r2SCAN+rVV10 gives a two-dimensional (2D) nanosheet of PbO (P63mc, no. 186) (N = 2 layers) a hole eff. mass (directional harmonic avg.) of 2.872 m_0.
r2SCAN gives InSc2AlO6 (Cm, no. 8) a hole eff. mass (directional harmonic avg.) of 3.319 m_0.
r2SCAN+D3(BJ) predicts that YNbN2O (Pmc21, no. 26) has a hole eff. mass (directional harmonic avg.) of 0.922 m_0.
r2SCAN+D3(BJ) gives ScSb3Se4Te2 (Pm, no. 6) a hole eff. mass (directional harmonic avg.) of 0.212 m_0.
PBEsol predicts that alpha-WO3 (P4/nmm, no. 129) (remark: doubtful) has a hole eff. mass (directional harmonic avg.) of 1.649 m_0.
PBEsol gives Mg4Pb4TeS3Se4 (P1, no. 1) a hole eff. mass (directional harmonic avg.) of 0.404 m_0 and a MgPbSSe–MgPbTeSe mixing energy (C2/m endmembers as reference) of 9.574 meV per atom.
WC gives Mg6SeSTe4 (Cm, no. 8) a hole eff. mass (directional harmonic avg.) of 0.726 m_0.
PBEsol gives K2B4BiPO12 (P-1, no. 2) (remark: doubtful) a hole eff. mass (directional harmonic avg.) of 3.318 m_0.
r2SCAN+D3(BJ) predicts that InGaAlTe3 (Cm, no. 8) has a hole eff. mass (directional harmonic avg.) of 0.656 m_0 and a Ga2AlTe3–In2AlTe3 mixing energy (C2/m endmembers as reference) of 8.661 meV per atom.
PBEsol predicts that In4As3PS8Se8 (C2, no. 5) has a hole eff. mass (directional harmonic avg.) of 0.720 m_0 and an InPS2Se2–InAsS2Se2 mixing energy (C2 endmembers as reference) of 0.321 meV per atom.
r2SCAN+rVV10 gives AuAlS2 (P2/c, no. 13) a hole eff. mass (directional harmonic avg.) of 0.363 m_0.
rev-vdW-DF2 gives BiS2 (C2/m, no. 12) a hole eff. mass (directional harmonic avg.) of 0.318 m_0.
LDA gives WMoS3Te (Cm, no. 8) a hole eff. mass (directional harmonic avg.) of 0.985 m_0.
LAK predicts that a two-dimensional (2D) nanosheet of SbTeBr (P3m1, no. 156) (N = 2 layers) has a hole eff. mass (directional harmonic avg.) of 0.837 m_0.
TASK predicts that BSi2As (I-42d) has a hole eff. mass (directional harmonic avg.) of 0.244 m_0.
LDA+U predicts that SrCuO4 (P-1, no. 2) (remark: doubtful) has a hole eff. mass (directional harmonic avg.) of 4.978 m_0.
LDA gives CsZnBr3 (C2/m) (remark: doubtful: it relaxed to a cell whose proportions differ from the given one's by over 8%) a hole eff. mass (directional harmonic avg.) of 0.833 m_0, a Voigt–Reuss–Hill shear modulus of 7.56 GPa, a VRH Young's modulus of 19.92 GPa, a Poisson's ratio (Hill) of 0.317 and a longitudinal sound speed in the polycrystalline material of 2.461 km/s.
vdW-DF-C09 gives LaBiO2IBr (Imm2) a hole eff. mass (directional harmonic avg.) of 1.262 m_0.
LDA gives a sheet of Bi2Sb2STe5 (Cm) (2 layers) (remark: doubtful) a hole eff. mass (directional harmonic avg.) of 0.224 m_0.
r2SCAN+D3(BJ) predicts that Ga2Te3Se2 (C2/m, no. 12) has a hole eff. mass (directional harmonic avg.) of 0.530 m_0, a Voigt–Reuss–Hill shear modulus of 14.41 GPa and a VRH Young's modulus of 34.75 GPa.
GLLB-SC gives Sn3Si2GeN8 (Cm, no. 8) a hole eff. mass (directional harmonic avg.) of 0.817 m_0.
PBEsol predicts that K4ZnAsP (R3m, no. 160) (remark: doubtful) has a hole eff. mass (directional harmonic avg.) of 2.252 m_0.
PBEsol gives SrV2O6 (C2/m, no. 12) a hole eff. mass (directional harmonic avg.) of 1.500 m_0, a Voigt–Reuss–Hill shear modulus of 44.15 GPa, a VRH Young's modulus of 109.2 GPa, a Poisson's ratio (Hill) of 0.237 and a longitudinal sound speed in the polycrystalline material of 5.590 km/s.
PBEsol gives BaHBrCl (Pm, no. 6) (remark: doubtful) a hole eff. mass (directional harmonic avg.) of 1.022 m_0.
r2SCAN+rVV10 predicts that Ca3Y3AsP2S3 (Cm, no. 8) has a hole eff. mass (directional harmonic avg.) of 0.446 m_0 and a CaYAsS–CaYPS mixing energy (R3m endmembers as reference) of 1.008 meV per atom.
PBEsol gives MgCdZn2O4 (I-4m2, no. 119) (remark: doubtful: the gap is so narrow that the bands may be inverted) a hole eff. mass (directional harmonic avg.) of 0.662 m_0.
HSE06 gives CsRbK4Br6 (C2/m, no. 12) a hole eff. mass (directional harmonic avg.) of 1.453 m_0.
r2SCAN predicts that Mg3SSe2 (Cc, no. 9) (remark: doubtful) has a hole eff. mass (directional harmonic avg.) of 0.651 m_0.
r2SCAN+D3(BJ) predicts that a two-dimensional (2D) nanosheet of CuP2BiSe6 (R-3, no. 148) (N = 2 layers) has a hole eff. mass (directional harmonic avg.) of 0.978 m_0.
PBEsol predicts that HfSnGeSiO8 (Imm2) has a hole eff. mass (directional harmonic avg.) of 1.585 m_0, a Voigt–Reuss–Hill shear modulus of 101.2 GPa, a VRH Young's modulus of 262.6 GPa, a maximum zone-centre vibrational frequency of the computational cell of 851.6 cm-1, a Poisson's ratio (Hill) of 0.298 and a longitudinal sound speed in the polycrystalline material of 7.123 km/s.
r2SCAN gives TlInCdGeSe4 (I222, no. 23) a hole eff. mass (directional harmonic avg.) of 0.572 m_0.
WC predicts that ordered GaP0.4As0.6 (Imm2, no. 44) has a hole eff. mass (directional harmonic avg.) of 0.133 m_0.